Simulation summary

Q: What does ωB97M-V//r2SCAN+rVV10 give for the reaction O-H* + Si(OEt)4 → O-Si(OEt)3* + EtOH (first ligand exchange) on amorphous SiO2 with 4.1 OH per nm² (1.45 nm² cell) (remark: not checked against measurements; one patch of a glass that a learned potential made)?
A: The adsorption energy of the reactant before it reacts (negative values mean binding) is -1.55 eV, the ΔE_rxn from the separated reactants to the separated products is -0.94 eV, the reaction energy from separated reactants to separated products, best site found is -1.08 eV, the reaction energy ΔE, separated reactants → adsorbed products (before desorption) is -1.53 eV and the E_des of the gaseous product is 0.59 eV.

Q: What does r2SCAN+rVV10 give for the reaction AsH3(g) + H* → AsH2* + H2(g) (exchange with a surface group; the two bonds swap partners) at a surface Ge atom next to Ge on H-terminated Si(001)-(2×1) (2.36 nm² slab cell) (remark: not checked against measurements)?
A: The adsorption energy of the reactant before it reacts (negative values mean binding) is -0.18 eV, the ΔE_rxn from the separated reactants to the separated products is -0.50 eV, the reaction energy ΔE, separated reactants → adsorbed products (before desorption) is -0.51 eV and the E_des of the gaseous product is 0.02 eV.

Q: What does HSE06-D3(BJ)//r2SCAN+rVV10 give for the reaction GeH3CH3(g) → GeH2CH3* + H* (dissociative adsorption) at neighbouring atoms of two dimers in one row (bare Si and bare Si) on bare Si(001)-2×1 surface (2.36 nm² slab cell) (remark: not checked against measurements)?
A: The adsorption energy of the reactant before it reacts (negative values mean binding) is -0.75 eV and the reaction energy ΔE, separated reactants → product, at the most favorable site found is -2.33 eV.